DFT results

Cd2ZnSSe2 (Cmc21), (110) surface, 18.6 Å film
functional: GAM
electron affinity: 4.51 eV

ordered Cd0.5Hg0.5S0.25Te0.75(010) surface (Cm, #8), 6.7 Å film
functional: HSE06
electron affinity: 3.95 eV

ordered Cd0.4Hg0.4Zn0.2S(010) surface (Cm, #8), 6.1 Å film
functional: SOGGA
electron affinity: 4.25 eV

ordered HfS0.5Se1.5, selenium-site tellurium (site 1 of 3) in a sheet, 1 in 18
functional: LDA
electron affinity: 5.29 eV

In1 Sb5 Se4 Te5 (Cm, #8), 2D form, 1 layer
functional: LDA
remark: doubtful
electron affinity: 4.42 eV

Ca2 H4 Pd1(100) surface (I4/mmm, #139), 7.0 Å film
functional: HSEsol
electron affinity: 3.22 eV

beryllium hydride (BeH2) (I-42d, #122), (110) surface, 11.1 Å film
functional: HSE06
electron affinity: 3.14 eV

CsAuTe (Pmma), (001) surface, 21.8 Å film
functional: PBEsol
electron affinity: 2.43 eV

yttrium zirconate (Y2Zr2O7) (C2/m, #12), (010) surface, 9.4 Å film
functional: PBEsol
electron affinity: 2.11 eV

strontium orthovanadate (Sr3V2O8) (C2, #5), (100) surface, 8.7 Å film
functional: PBEsol
electron affinity: 2.76 eV

ordered PbS0.25Se0.75(001) surface (P21/m, #11), 12.1 Å film
functional: WC
electron affinity: 3.43 eV

Ge2 I6 Mg1 (C2/m, #12), 2D form, 2 layers
functional: rSCAN
electron affinity: 3.42 eV

H1 Lu1 Te1(11-20) surface (P-6m2, #187), 9.6 Å film
functional: SCAN+rVV10
electron affinity: 3.35 eV

hafnium disulfide (HfS2), 2D form
functional: PBEsol
electron affinity: 5.19 eV

palladium(II) chloride (PdCl2), neutral chlorine vacancy in a sheet, 36-atom cell
functional: r2SCAN
electron affinity: 5.61 eV

Ce1 N2 Sr1(11-20) surface (R-3m, #166), 10.8 Å film
functional: PBEsol
electron affinity: 1.55 eV